clean Pt(111) surface, C atom (in C9H15Pt; bonded to H, 2 C and Pt, and to Pt of the surface; one of 2 alike) of the adsorbed product of the step Pt(MeCp)Me3 → C9H15Pt* + H* (Pt(MeCp)Me3 dissociates at a C-H bond of the ring's methyl), surface coverage 0.94 nm⁻² / r²SCAN ΔSCF on r²SCAN+rVV10 geometries (remark: not checked against measurements; the program warned about the relaxation's electronic state; the product may have lower forms) / core-level C 1s binding-energy shift (relative to C bonded to H, 2 C and Pt in gaseous Pt(MeCp)Me3, C-C 1.43 Å, C-Pt 2.33 Å, after adding the adsorbate-free surface's work function): 0.27 eV / initial-state part of the C 1s shift (relative to C bonded to H, 2 C and Pt in gaseous Pt(MeCp)Me3, C-C 1.43 Å, C-Pt 2.33 Å, after adding the adsorbate-free surface's work function): 2.48 eV / final-state (screening) part of the C 1s shift (relative to C bonded to H, 2 C and Pt in gaseous Pt(MeCp)Me3, C-C 1.43 Å, C-Pt 2.33 Å, after adding the adsorbate-free surface's work function): -2.21 eV
Ir(111), with a quarter layer of O in fcc hollows (2×2), C atom (bonded to 2 H, N and C; one of 2 alike) of intact adsorbed HNEt2, coverage 0.98 per nm² / r²SCAN ΔSCF on r²SCAN+rVV10 geometries (remark: its lab check passed, but had no case like this) / binding energy of the C 1s photoemission line (zero at the Fermi level, calibrated using one measured line): 285.04 eV
amorphous In-Ga-Zn oxide (In:Ga:Zn = 1:4:1), O atom (neighbours Ga at 1.80 Å (which has 3 O), Ga at 1.95 Å (5 O), Zn at 1.95 Å (4 O); 2.7 Å from the defect) at an O vacancy (charge +2; the missing O was bonded to 1 In, 1 Ga and 1 Zn; nearest metals Ga at 2.4 Å, Zn at 2.6 Å, In at 2.6 Å, Ga at 2.8 Å and Ga at 2.9 Å) / r2SCAN (remark: not checked against measurements; a learned potential made the glass; without the cell's charged background, about 0.2 eV higher per unit of positive charge; with the core hole its sign may differ) / O 1s binding energy shift in the initial-state approximation, relative to the O mean in the pristine film: 0.80 eV / initial-state O 1s core-level binding energy shift relative to the same atom in the defect-free structure: 0.85 eV
P-for-In substitution near the interface of pseudomorphic In₀.₅Ga₀.₅As on InP(001), 3.8 Å inside the InP layer from interface no. 1, 4-fold P coordination / TASK (remark: one site in one model; the same calculation in HSE06 missed its lab check) / energy of the +2/+1 transition level relative to the valence-band edge of In₀.₅Ga₀.₅As: 0.37 eV / energy of the +1/0 transition level relative to the valence-band edge of In₀.₅Ga₀.₅As: 0.49 eV
excess argon atom in a-MoN, in one cell, at the most stable site, with nearby atoms N 2.45, N 2.64, Mo 2.68, N 2.71, Mo 2.72, N 2.79, Mo 3.03, Mo 3.08, Mo 3.14, Mo 3.35, Mo 3.37, Mo 3.42 Å away, without zero-point energy / PBEsol on rescaled r²SCAN geometries (remark: not checked against measurements; a site's energy may be too low, if the glass itself settled; a most stable site has a host atom moved to another place, and a lower one may have been missed; a learned potential made the glass) / E_sol at the most favorable site per atom, from gaseous Ar: 4.02 eV
α-cristobalite SiO2(101) with 4.9 single silanols per nm², band of the O-H stretch of weakly hydrogen-bonded OH bonded to Si (one mode per cell) at the reacting site before the step O-Ru(C5H5)(CO)2* + H2O → O-Ru(OH)(CO)2* + CpH (earlier: RuCpEt(CO)2 binds at O-H and loses Et as C2H6), 1.6 nm² cell / rev-vdW-DF2 (remark: such values missed their lab check in r2SCAN+rVV10) / harmonic frequency: 3693 1/cm
Mo 6-mer on clean Si(100) reconstructed p(2×2) with buckled dimers, lowest-energy structure found, unreacted with the surface / r²SCAN+rVV10 (remark: this method missed its lab check; may include a change of the surface itself; an atom lies within the surface; the intact adatom is only metastable; rests on an intact structure that is metastable against reacting with the surface; the heaped form may be barely stable, or a saddle) / island binding energy per atom with respect to well-separated adatoms (> 0 if bound): 0.63 eV
first Si-N hydrolysis transition state (SiCN cluster model SiF₃-NHCH₃, aqueous), 3 further explicit waters, in pure water, associative path; at this point: Si-O forms / B3LYP-D4/C-PCM / silicon–nitrogen separation along the bond to the leaving group: 1.658 Å / unsigned wavenumber of the imaginary mode: 41 1/cm / d(Si–O) of the forming bond: 3.209 Å / ∠(forming bond, bond to LG): 75 deg
rearranged form of amorphous Al2O3 with F, one impact of a neutral 5 eV H atom, incident along the normal, on a line that passes 1.32 Å from F 0.7 Å above the top and 1.45 Å from Al 0.5 Å below the top, slab at 0 K, depths below the host's highest atom, negative above it / r²SCAN molecular dynamics (remark: one trajectory, not a mean; a learned potential made the glass) / projectile depth at 0.3 fs: -3.23 Å / projectile depth at 2.3 fs: -2.60 Å / projectile depth at 4.4 fs: -1.97 Å / projectile depth at 6.4 fs: -1.35 Å / projectile depth at 8.6 fs: -0.74 Å / projectile depth at 10.8 fs: -0.16 Å
fcc Ir(111) / Rh2Si-terminated MnP-type RhSi(101) junction, bottom-up layer order, 12:3 surface-cell ratio, up to 1.8% applied strain, close-packed rows parallel / r2SCAN (remark: an idealized interface) / interlayer spacing between the lower Ir and the upper RhSi: 2.19 Å
the gas-phase ligand exchange WH(O)2Cl + SiH4 → WH2(O)2 + SiH3Cl / PW6B95-D3(BJ)//ωB97X-D3(BJ) (remark: not checked against measurements) / singlet TS enthalpy relative to isolated reactants (T = 298 K): 93.1 kJ/mol
phosphorus-doped oxide (PSG) with 1 P per 8 Si (Si₃₂P₄O₇₄ cell), reaction P=O + H2 → P(H)-OH of one molecule with one P=O bond, reaction at one representative 1.45 Å bond, the attacked phosphorus lying 1.45, 1.55, 1.58 and 1.58 Å from its four bonded O atoms, the double-bonded oxygen joined to 1 P / r²SCAN on r²SCAN+rVV10 geometries (remark: barely checked against measurements; the glass is a bond-switching model; probably about 0.2 eV too low, to judge by coupled cluster on molecules) / ΔE‡ (relative to the separated gas molecule and glass): 2.29 eV / activation energy relative to the molecule's lowest-energy state next to the bond: 2.33 eV
silicon carbide (SiC) in P6₃mc, no. 186, Cl on C's site at the C core of the basal 90° Shockley partial, 4H polytype, Burgers vector 1/3⟨1-100⟩, line along ⟨11-20⟩, glide plane (0001), core structure: glide set, with the double-period reconstruction, one defect per 12.3 Å of line / HSE06 on r²SCAN geometries (remark: not checked against measurements) / equilibrium charge state q at the dislocation core for EF = E_VBM + Eg/2: 1 e / equilibrium charge state q in the bulk for EF = E_VBM + Eg/2: 3 e / (+2/+1) transition level above the bulk valence band maximum for the defect at the dislocation core: 1.38 eV / (+1/0) transition level above the bulk valence band maximum for the defect at the dislocation core: 2.37 eV / (0/-1) transition level above the bulk valence band maximum for the defect at the dislocation core: 2.46 eV / bulk defect level (+3/+2) above Ev: 1.85 eV
clean Mo(110) surface, one impact of a neutral 75 eV Ar atom, 0° off normal, aimed 0.1 Å from the uppermost Mo, initial line of flight 0.10 Å from top Mo and 1.47 Å from Mo at depth 2.1 Å, T_sub = 0 K, depth w.r.t. the uppermost host atom (+ below, − above) / r²SCAN molecular dynamics (remark: one trajectory, not a mean) / projectile–nearest-atom separation at 0.7 fs: 4.17 Å / projectile–nearest-atom separation at 4.1 fs: 3.52 Å / projectile–nearest-atom separation at 7.5 fs: 2.87 Å / projectile–nearest-atom separation at 10.9 fs: 2.22 Å / projectile–nearest-atom separation at 14.5 fs: 1.59 Å / projectile–nearest-atom separation at 17.8 fs: 1.23 Å
shorted thin-film capacitor of wurtzite-structured Zn₀.₆₇Mg₀.₃₃O(0001) with Si-terminated NiSi₂(111) as top and bottom electrodes, 8 cation planes thick, ordered alloy with zigzag chains of the rarer cation, fluorite-type NiSi2 strained to fit the film, abrupt single-domain model, at the interface that the polarization points toward / r²SCAN+rVV10 (remark: not checked against measurements; the film reconstructed here) / number of contacts from film O to electrode Si, normalized by interface area: 1.2 per nm² / min. contact length (film O to electrode Si): 1.72 Å / mean contact distance between the film's oxygen and the electrode's silicon atoms: 1.72 Å / number of contacts from film Zn to electrode Si, normalized by interface area: 8.6 per nm² / min. contact length (film Zn to electrode Si): 2.38 Å / mean contact distance between the film's zinc and the electrode's silicon atoms: 2.53 Å
dysprosia (Dy₂O₃) in Ia-3, no. 206, Na_Dy defect, site 8a, first coordination shell 6 × O, average site–O distance 2.28 Å / DD-RSH-CAM / nearest-neighbour Na–O distance, charge state +3: 2.15 Å / displacement of Na from the lattice site in charge state +3: 0.60 Å / nearest-neighbour Na–O distance, charge state +2: 2.16 Å / displacement of Na from the lattice site in charge state +2: 0.58 Å / nearest-neighbour Na–O distance, charge state -1: 2.33 Å / displacement of Na from the lattice site in charge state -1: 0.15 Å